## tetragonal CoNbTi4 [P4/mmm], +2.25% shear strain between [001] and [100]
DFT-PBEsol results
remark: doubtful: two programs disagree under PBEsol
maximum atom-resolved spin moment: 0.321 Bohr magnetons

## tetragonal FeKI4 [P-4]
hybrid DFT (HSE06) results
maximum atom-resolved spin moment: 3.806 Bohr magnetons